| compound | space group | system | theory | result |
|---|---|---|---|---|
| La3AuGa5 | P-62m, hexagonal | - | PET-OMat-S (machine-learned potential) | average volume per atom 23.5 Å³ per atom |
| CuH | Fm-3m, cubic | - | PET-OMat-S (machine-learned potential) | elastic stiffness constant C11 103.7 GPa; elastic stiffness constant C12 141.8 GPa; elastic stiffness constant C44 -23.34 GPa |
| TeAsI | P3m1, trigonal | - | PBEsol+D3(BJ) | enthalpy of formation -0.33 eV/atom |
| Ta5WCr4 | P4/mmm, tetragonal | - | MACE-MPA-0 (machine-learned potential) | GH 93.37 GPa; polycrystalline Young's modulus (Hill) 249.8 GPa; elastic stiffness constant C11 452.6 GPa; elastic stiffness constant C12 155.1 GPa; elastic stiffness constant C13 159.2 GPa; elastic stiffness constant C33 454.4 GPa |
| ZnCoS2 | P-4m2, tetragonal | using the ZnCoSe2 cell parameters | r2SCAN+rVV10 | maximum site-projected spin moment 2.311 μ_B |
| FePdNi | C2/m | - | HISS | net magnetization 1.50 μ_B/atom |
| Rh3Cu7 | Cm, monoclinic | - | PBEsol | mean density of states in a window of roughly ±0.2 eV centred on EF 0.810 states/eV per atom |
| MgIrLi2 | P4/mmm, tetragonal | - | r²SCAN | average volume per atom 14.8 Å³ per atom |